First-principles data

ZnWN2 [P63/mmc], holes
functional: HSE06 with spin–orbit coupling
absolute Seebeck coefficient S(T = 300 K) at doping level N = 1e+18 cm⁻³: 422 uV/K
absolute Seebeck coefficient S(T = 300 K) at doping level N = 1e+19 cm⁻³: 229 uV/K
absolute Seebeck coefficient S(T = 300 K) at doping level N = 1e+20 cm⁻³: 80 uV/K

SrY$_2$S$_4$ [#62], n-type conduction
functional: r2SCAN with spin–orbit coupling
absolute Seebeck coefficient S(T = 300 K) at doping level N = 1e+18 cm⁻³: -436 uV/K
absolute Seebeck coefficient S(T = 300 K) at doping level N = 1e+19 cm⁻³: -243 uV/K
absolute Seebeck coefficient S(T = 300 K) at doping level N = 1e+20 cm⁻³: -87 uV/K
absolute Seebeck coefficient S(T = 300 K) at doping level N = 1e+21 cm⁻³: -22 uV/K